## Be2FrBO3F2 (R32), ε_biax = +2% in the (0001) plane, all other strains zero
r2SCAN meta-GGA results
frequency of the lowest Γ-point optical mode (negative values denote imaginary frequencies): 61.40 cm^-1
average high-frequency dielectric constant: 2.283
static refractive index n(0) averaged over directions: 1.511
extraordinary minus ordinary refractive index: -0.060

## Zr6PdIn (Pm-3)
PET-MAD-S 1.6 (machine-learned potential) results
frequency of the lowest Γ-point optical mode (negative values denote imaginary frequencies): 97.91 cm^-1

## ZrBi2CaO6 (R-3)
DD-RSH-CAM results
calculated band gap: 4.64 eV

## PtPdAs4 (P2_1/c)
MS2 results
calculated band gap: 0.00 eV

## PdNb2Si2 (Immm)
DFT (PBEsol) results
mean atomic volume: 15.0 A^3/atom

## ScAs3S6 (R3m), at the lattice parameters of ScAs3Se6
r2SCAN+D3(BJ) results
nearest-neighbor distance averaged over all atoms: 2.565 Å
mean distance between the S site and its first-shell neighbors: 2.637 Å

## CuAg (P4/mmm)
N12 results
formation energy per atom: 0.08 eV atom⁻¹

## Ba5Te3SSe (Cm), [001], [010] shear strain component = +1.8%
PET-OMAD-S (machine-learned potential) results
remark: without LO-TO splitting
ω_max(Γ): 166 cm^-1

## A15 PtV3, +1.5% strain along the [110] axis, no transverse cell relaxation
r2SCAN meta-GGA results
remark: without LO-TO splitting
ω_max(Γ): 264 cm^-1

## Sn2Ag2Sr3P4 (P-3m1)
PET-OMat-S (machine-learned potential) results
shear modulus (VRH average): 18.38 GPa
E_Hill: 48.34 GPa
c11: 75.81 GPa
c12: 49.75 GPa
c13: 25.90 GPa
c33: 53.36 GPa

## Ti2Se (P6_3/mmc), at the lattice parameters of Hf2Se
MS-PBEl results
density of states within about 0.2 eV of the Fermi energy: 0.846 states/eV per atom

## Sc5SbAs4 (Immm)
r2SCAN+rVV10 results
formation energy per atom: -1.51 eV atom⁻¹